Calculated properties

At the r2SCAN level, CuNi(TeO3)2 (P2_1/c, monoclinic) shows a V/N of 12 Å³/atom.
According to HSE06, barium tungsten oxide (BaWO4) (I4_1/amd, tetragonal) has a V/N of 19 Å³/atom.